Calculated properties

1. Be₃AlN₃ [P6₃/mmc]: DFT-r2SCAN bulk modulus K 238 GPa
2. Nb₄Pt₄In₃Ga [Pmm2]: r2SCAN+rVV10 bulk modulus K 189 GPa
3. Ce₂ThO₆ [Immm]: DFT-r2SCAN bulk modulus K 193 GPa
4. K₁₂Hg₂AsTe₅ [R3̄m]: r2SCAN+rVV10 bulk modulus K 16 GPa
5. Ti2Ge3Si [Pmma]: DFT-r2SCAN bulk modulus K 120 GPa
6. Y₇ThB₁₆ [P6/mmm]: DFT (LDA) bulk modulus K 169 GPa
7. Sc₂Hf₃CN₄ [I4/mmm]: DFT-r2SCAN bulk modulus K 249 GPa
8. K₂Nb₃Se₆ [P6₃/mcm]: DFT-PBEsol bulk modulus K 50 GPa
9. MgCu2-type ScFe₂: DFT-r2SCAN bulk modulus K 113 GPa
10. ScOF (scandium oxide fluoride) [C2/m]: r2SCAN+rVV10 bulk modulus K 84 GPa
11. Co₁₀Ni₂BP₁₁ [Pm]: DFT-PBEsol bulk modulus K 219 GPa
12. KDyTe2 [R-3m]: r2SCAN+rVV10 bulk modulus K 33 GPa
13. Mg₈TiHg₇ [R3m]: DFT-r2SCAN bulk modulus K 59 GPa
14. Sc₂Se₃ (scandium sesquiselenide) [R3̄m]: r2SCAN+rVV10 bulk modulus K 37 GPa
15. CsYSc₄Zr₂N₈ [R3̄m]: DFT-PBEsol bulk modulus K 169 GPa
16. RbZnGaSb₂O₈ [P4₂/m]: DFT-r2SCAN bulk modulus K 127 GPa
17. Pb₃CuRu₄O₁₄ [R3̄m]: DFT-r2SCAN bulk modulus K 155 GPa
18. Li₄CaMo₃O₁₂ [I4̄2d]: DFT-r2SCAN bulk modulus K 65 GPa
19. Sr₃(BO₃)₂ (strontium orthoborate) [R3̄c]: r2SCAN+rVV10 bulk modulus K 86 GPa
20. ScNb₂N₃ [C2/m]: DFT-r2SCAN bulk modulus K 279 GPa
21. CsRu₂P₂ [I4/mmm]: DFT-r2SCAN bulk modulus K 58 GPa
22. GdAg12Cd5AlSn5Te12Se12 [C2]: r2SCAN+rVV10 bulk modulus K 43 GPa
23. Cd2Zn2PSe2Br [Pc]: r2SCAN+rVV10 bulk modulus K 51 GPa
24. Ba2CrS4 [P21/m]: DFT-r2SCAN bulk modulus K 32 GPa
25. LiY2CuSe4 [Pmc21]: DFT-r2SCAN bulk modulus K 58 GPa
26. Zr₂Fe₃Co [R3̄m]: DFT-r2SCAN bulk modulus K 140 GPa
27. TiPd4Zn3 [Im-3m]: DFT-r2SCAN bulk modulus K 157 GPa
28. BiMg₂VO₆ [Pnma]: DFT-r2SCAN bulk modulus K 87 GPa
29. Al₅Mo₇N₁₄ [Cmcm]: DFT-r2SCAN bulk modulus K 289 GPa
30. Ta10NbPd [P4/mmm]: DFT-r2SCAN bulk modulus K 204 GPa
31. LiSr₇Bi₃Te₃ [R3]: r2SCAN+rVV10 bulk modulus K 31 GPa
32. BaSrTiO₄ [Pnma]: DFT-r2SCAN bulk modulus K 122 GPa